Simulation summary

ReTiMo2Te8 in Pmm2; r²SCAN; density of states within about 0.4 eV of the Fermi level: 0.484 states/eV per atom; spin polarisation near the Fermi level: 9.49 %; largest spin moment on one atom: 0.485 μB
GaAl2As3 in P3m1, trigonal; MACE-MPA-0+D3(BJ) (machine-learned potential); volume: 22.8 Å³/atom
TaMnGa2 in Cmmm, orthorhombic; GGA-PBE; net magnetic moment: 0.65 μB/atom
ordered Hf0.75Zr0.25O2 in C2/c, monoclinic; RPBE; mean electron effective mass: 0.92 m_e
Sc3InGa2N6 in P3m1, trigonal; PET-OMat-S+D3(BJ) (machine-learned potential); volume: 10.9 Å³/atom
RuAg in Cmmm, orthorhombic, at 6 GPa; GGA-PBE; density of states within about 0.2 eV of the Fermi level: 1.275 states/eV per atom; mean Fermi velocity: 3.781 10⁵ m/s; spin polarisation near the Fermi level: 3.13 %; largest spin moment on one atom: 0.428 μB
RuIrSi4 in R-3m, +1% biaxial strain in the (0001) plane; PET-MAD-S 1.6 (machine-learned potential) (remark: doubtful: it relaxed to a cell whose proportions differ from the given one's by over 8%); volume: 15.3 Å³/atom
CsLuC2O6 in C2/c; HSE06@PBE; computed smallest direct gap: 6.786 eV